First-principles data

## T′-La₂CuO₄ (space group I4/mmm, tetragonal), Sc substitutional on Cu (ScCu), 1 in 5
r²SCAN+D3(BJ)-ATM results
substitution energy: -5.64 eV

## orthorhombic Hf₃Pd₄Bi₂Sb₂ (space group Fmm2, orthorhombic), vanadium substitutional on Hf (site 2 of 2), 1 in 9
DFT-r2SCAN results
substitution energy: 1.99 eV

## monoclinic Y₂ZnGeN₄ (space group Pm, monoclinic), S substitutional on N (SN) (next to 2 Ge), 1 in 16
SevenNet-l3i5+D3(BJ) (machine-learned potential) results
substitution energy: -2.35 eV

## MgTi2C (space group R3m), N substituting for C, 1 in 7
BEEF-vdW results
remark: doubtful: it includes the strain energy of another functional's geometry
substitution energy: -1.73 eV

## monoclinic Bi₂Se₃O₁₀ (space group C2/c, monoclinic), Br substitutional on Se (BrSe) (4-fold site), 1 in 6
SevenNet-0 (machine-learned potential) results
remark: doubtful: it relaxed to a cell whose proportions differ from the given one's by over 8%
substitution energy: 4.14 eV

## M'-YTaO4 (space group P2/c), Cd substituting for Y, 1 in 4
SevenNet-l3i5 (machine-learned potential) results
substitution energy: 7.98 eV

## orthorhombic Mg₂InBi (space group Pmmn, orthorhombic), Hg substitutional on In (HgIn), 1 in 8
DFT-r2SCAN results
remark: doubtful
substitution energy: -0.24 eV

## rhombohedral MgZn₆Te₇ (space group R3m, rhombohedral), Al substitutional on Zn (AlZn) (site 5 of 6), 1 in 18
vdW-DF-cx results
remark: doubtful: it includes the strain energy of another functional's geometry
substitution energy: 1.04 eV